Computed values

* amorphous InGaZnO4 of low density (5.53 g/cm³), O atom (bonded to 1 In, 1 Ga and 2 Zn; 3.34 Å from the defect) at interstitial H (charge +1; as a hydroxyl; nearest metals In at 2.6 Å, In at 2.6 Å, Ga at 2.8 Å, Zn at 3.1 Å and In at 3.1 Å): HSE06 on r2SCAN geometries (remark: such values missed their lab check; a learned potential made the glass; includes a lasting rearrangement of the glass) ¹⁷O quadrupole coupling constant (C_Q) 1.40 MHz